DFT results

formula; system; method; remark; energy of the heaped or upright form less the flat-lying form [eV]
2-atom Ru nucleus on a Cu(100) substrate; no chemical reaction with the support; RPBE; the same calculation in r2SCAN+rVV10 missed its lab check; 1.86